| Crystal | System | Functional | Remark | Result |
|---|---|---|---|---|
| amorphous multicomponent oxide with In, Ga and Zn cations in a mole ratio of 2:1:3 | Zn atom (bonded to 4 O; 3.68 Å from the defect) at interstitial H (charge -1; as a hydroxyl; nearest metals Zn at 2.4 Å, Zn at 2.5 Å, In at 2.6 Å, In at 2.6 Å and In at 2.7 Å) | HSE06 on r²SCAN geometries | such values missed their lab check; a learned potential made the glass; metals trap two of the electrons, and in HSE06 such forms are almost never as stable as charge +1; includes a lasting rearrangement of the glass | C_Q(⁶⁷Zn) 15.6 MHz |
| amorphous multicomponent oxide with In, Ga and Zn cations in a mole ratio of 5:1:3 | Zn atom (bonded to 5 O; 3.97 Å from the defect) at an O vacancy holding one H (charge +1; as H on metal; the missing O was bonded to 1 Ga and 2 Zn; nearest metals Ga at 1.9 Å, Zn at 2.0 Å, Zn at 2.3 Å, In at 3.0 Å and Ga at 3.4 Å) | HSE06 on r²SCAN geometries | such values missed their lab check; a learned potential made the glass | C_Q(⁶⁷Zn) 19.2 MHz |
| amorphous multicomponent oxide with In, Ga and Zn cations in a mole ratio of 3:1:2 | Zn atom (bonded to 5 O at 2.02 to 2.12 Å), melt-quench model no. 4, without defects | HSE06 on r²SCAN geometries | such values missed their lab check; a learned potential made the glass | C_Q(⁶⁷Zn) -18.3 MHz |
| amorphous In-Ga-Zn oxide (In:Ga:Zn = 2:1:1) | Zn atom (bonded to 4 O at 1.97 to 2.01 Å), defect-free, quenched sample 5 | r²SCAN with semicore states | such values missed their lab check; a learned potential made the glass | C_Q(⁶⁷Zn) -10.3 MHz |
| amorphous multicomponent oxide with In, Ga and Zn cations in a mole ratio of 2:2:1 | Zn atom (bonded to 4 O at 1.93 to 2.00 Å), melt-quench model no. 3, without defects | r²SCAN with semicore states | such values missed their lab check; a learned potential made the glass | C_Q(⁶⁷Zn) 16.1 MHz |
| amorphous Ga-Zn mixed oxide with a molar Ga-to-Zn ratio of 1:5 | Zn atom (bonded to 4 O; 3.11 Å from the defect) at interstitial H (charge -1; as H on metal; nearest metals Ga at 1.6 Å, Zn at 2.0 Å, Zn at 2.8 Å, Zn at 2.9 Å and Zn at 3.1 Å) | LAK on r²SCAN geometries | such values missed their lab check; a learned potential made the glass; usually not the lowest form at this charge; includes a lasting rearrangement of the glass | C_Q(⁶⁷Zn) 31.0 MHz |
| amorphous multicomponent oxide with In, Ga and Zn cations in a mole ratio of 1:1:4 | Zn atom (bonded to 4 O; 2.55 Å from the defect) at an O vacancy holding two H (charge +2; as one H on metal and a hydroxyl; the missing O was bonded to 1 Ga and 2 Zn; nearest metals Ga at 1.8 Å, Zn at 1.9 Å, Zn at 2.9 Å, Ga at 3.3 Å and Zn at 3.4 Å) | LAK on r²SCAN geometries | such values missed their lab check; a learned potential made the glass; the sign means little, as η is near 1 | C_Q(⁶⁷Zn) -17.7 MHz |
| amorphous multicomponent oxide with In, Ga and Zn cations in a mole ratio of 1:1:2 | Zn atom (bonded to 4 O at 1.88 to 2.06 Å), melt-quench model no. 1, without defects | r²SCAN with semicore states | such values missed their lab check; a learned potential made the glass | C_Q(⁶⁷Zn) 24.4 MHz |
| amorphous In-Zn mixed oxide with a molar In-to-Zn ratio of 1:3 | Zn atom (neighbours O at 1.92, 1.94 and 1.94 Å; H at 1.64 Å; nearest metal Zn at 2.68 Å; 1.64 Å from the defect) at an O vacancy holding one H (charge -1; as H on metal; the missing O was bonded to 1 In and 3 Zn; nearest metals Zn at 1.5 Å, Zn at 1.8 Å, In at 2.0 Å, Zn at 2.5 Å and Zn at 3.1 Å) | HSE06 on r²SCAN geometries | such values missed their lab check; a learned potential made the glass; it may ionize in a larger cell; metals trap two of the electrons, and in HSE06 such forms are almost never as stable as charge +1; the sign means little, as η is near 1 | C_Q(⁶⁷Zn) -14.7 MHz; ηQ 0.95 |
| a-InGaZnO4 obtained at a quenching rate of 270 K ps⁻¹ | Zn atom (neighbours O at 1.98, 2.03, 2.07, 2.16 and 2.45 Å; nearest metal Ga at 2.91 Å; 2.51 Å from the defect) at interstitial H (charge +1; as a hydroxyl; nearest metals In at 2.5 Å, Zn at 2.5 Å, Zn at 2.7 Å, Zn at 2.7 Å and In at 2.7 Å) | LAK on r²SCAN geometries | such values missed their lab check; a learned potential made the glass | C_Q(⁶⁷Zn) -16.5 MHz; ηQ 0.32 |
| amorphous Ga-Zn mixed oxide with a molar Ga-to-Zn ratio of 1:2 | Zn atom (bonded to 4 O; 3.92 Å from the defect) at interstitial H (charge -1; as H on metal; nearest metals Ga at 1.5 Å, Zn at 2.2 Å, Zn at 2.3 Å, Zn at 2.9 Å and Zn at 3.4 Å) | LAK on r²SCAN geometries | such values missed their lab check; a learned potential made the glass; usually not the lowest form at this charge | C_Q(⁶⁷Zn) -12.7 MHz |
| amorphous multicomponent oxide with In, Ga and Zn cations in a mole ratio of 4:2:3 | Zn atom (bonded to 3 O; 3.77 Å from the defect) at interstitial H (charge -1; as H on metal; nearest metals Zn at 1.6 Å, Zn at 2.0 Å, Ga at 2.5 Å, In at 3.2 Å and In at 3.2 Å) | HSE06 on r²SCAN geometries | such values missed their lab check; a learned potential made the glass; usually not the lowest form at this charge | C_Q(⁶⁷Zn) 52.1 MHz |